RbH8InN4 (P4/n, tetragonal), (001)-plane biaxial strain: -1.5%
functional: PBEsol
strain normal to the (001) plane: 1.206 %

Fe3Ni2 (P4/mmm, tetragonal), (001)-plane biaxial strain: +2.4%
functional: PBE
strain normal to the (001) plane: -2.513 %

Sr2TiNbO6 (P4/mmm, tetragonal), (001)-plane biaxial strain: -1.5%
functional: r2SCAN
strain normal to the (001) plane: 0.842 %

CuZn2ScSe4 (I-42m, tetragonal), (001)-plane biaxial strain: -1%
functional: PBE
remark: doubtful
strain normal to the (001) plane: 1.356 %

Ca2Mn2N (P4/mmm, tetragonal), (001)-plane biaxial strain: +0.5%
functional: PBE
strain normal to the (001) plane: -0.144 %

Zn5S4Se (I-4m2), +1.2% biaxial strain in the (001) plane
functional: r2SCAN
strain normal to the (001) plane: -1.448 %

chalcopyrite AgGaSe2, (001)-plane biaxial strain: +1.5%
functional: PBEsol
strain normal to the (001) plane: -2.246 %

HfZrNb2O8 (P-4m2, tetragonal), (001)-plane biaxial strain: +1%
functional: PBE
strain normal to the (001) plane: -0.472 %